Computed values

When La3Al5O12 garnet is calculated with r2SCAN meta-GGA, the dimensionless Fröhlich coupling strength for electrons is 3.12, the electron-polaron binding energy Eb is 232 meV, the electron polaron effective mass is 2.3 mₑ, the Fröhlich polaron coupling constant for holes is 4.15, the hole-polaron binding energy Eb is 314 meV and the m_pol (holes) is 5.7 mₑ.
We ran HSE06 hybrid DFT on TmCuSn in No. 194 and found that its intrinsic conductivity normalised by the relaxation time τ at room temperature is 270 ×10¹⁸ per Ω m s, its intrinsic conductivity normalised by the relaxation time τ at 600 K is 270 ×10¹⁸ per Ω m s and its intrinsic conductivity normalised by the relaxation time τ at 900 K is 270 ×10¹⁸ per Ω m s.
We ran r2SCAN meta-GGA on Li2MgBr4 in No. 65 (remark: without LO-TO splitting) and found that its highest optical phonon frequency at Γ is 339 cm-1.
When pyrochlore indium pyrosilicate is calculated with r2SCAN meta-GGA, the In RMS displacement per axis at 0 K is 0.036 Å, the Si RMS displacement per axis at 0 K is 0.039 Å and the O RMS displacement per axis at 0 K is 0.050 Å.
We ran HSE06 + spin-orbit coupling on n-type carriers in monoclinic CaGe2O5 and found that its highest power factor normalised by the relaxation time at room temperature is 2.5 ×10¹⁰ W/(m K² s), its highest power factor normalised by the relaxation time at 600 K is 6.8 ×10¹⁰ W/(m K² s) and its highest power factor normalised by the relaxation time at 900 K is 12 ×10¹⁰ W/(m K² s).
When Sr2Bi2Te5 in No. 164 (at 300 K) is calculated with r2SCAN+rVV10, the lattice contribution to the thermal conductivity is 1.7 W/m-K, the isotopically pure κph is 1.7 W/m-K, the lattice thermal conductivity of a polycrystal with 100 nm grains is 1.3 W/m-K, the lattice thermal diffusivity is 1.5 mm²/s, the volumetric heat capacity at constant volume is 1.13 MJ/(m³ K) and the heat-capacity-weighted anharmonic linewidth (% of frequency) is 1.7.
When Ca3Cu2O4F2 in No. 139 is calculated with r2SCAN meta-GGA (remark: has imaginary modes; without LO-TO splitting), the highest optical phonon frequency at Γ is 647 cm-1.
We ran r2SCAN meta-GGA on Ru2ZrSi in Fm-3m (at 300 K) and found that its 50% thermal conductivity accumulation frequency at 100 nm grain size is 157 cm-1 and its 90% thermal conductivity accumulation frequency at 100 nm grain size is 235 cm-1.